| Crystal | Case | Functional | Remark | Result |
|---|---|---|---|---|
| clean Si(001)-(2×1) with the top three layers replaced by Ge | reaction SiHCl3(g) → SiHCl2* + Cl* (dissociative adsorption; the two halves go to the two atoms of one dimer) at whichever two nearby dimer atoms give the lowest path (bare Ge and bare Ge), 2.36 nm² surface cell | transition-state theory on HSE06-D3(BJ)//r²SCAN+rVV10 | r2SCAN+rVV10 missed its lab check on barriers | log10 of the rate constant of crossing the barrier in s⁻¹ (from the adsorbed state, 800 °C) 9.7; log10 of the rate constant of crossing the barrier in s⁻¹ (from the adsorbed state, 1000 °C) 10.0 |
| OH-terminated amorphous SiO2 (4.1 OH nm⁻²) | reaction O-H* + SiH2I2 → O-SiHI2* + H2 (first ligand exchange), 1.45 nm² supercell | transition-state theory on rev-vdW-DF2//r²SCAN+rVV10 | r2SCAN+rVV10 missed its lab check on barriers; a lower path may exist; one patch of a glass that a learned potential made | log10 of the rate constant of crossing the barrier in s⁻¹ (from the adsorbed state, 300 °C) 0.9; log10 of the rate constant of crossing the barrier in s⁻¹ (from the adsorbed state, 400 °C) 2.5 |
| otherwise hydrogen-terminated Si(001) 2x1 surface with rebonded SB-type steps | reaction CH3* + H* → CH4(g) (recombinative desorption) at two neighbouring rebonded atoms at a step's foot (Si-CH3 and Si-H), 4.73 nm² surface cell | transition-state theory on r²SCAN+rVV10 | this method missed its lab check on barriers; a state with two lone dangling bonds may have a lower, spin-polarized form | log10 of the rate constant of crossing the barrier in s⁻¹ (400 °C) -9.2; log10 of the rate constant of crossing the barrier in s⁻¹ (600 °C) -4.0; log10 of the rate constant of crossing the barrier in s⁻¹ (800 °C) -0.8; log10 of the rate constant of crossing the barrier in s⁻¹ (1000 °C) 1.5 |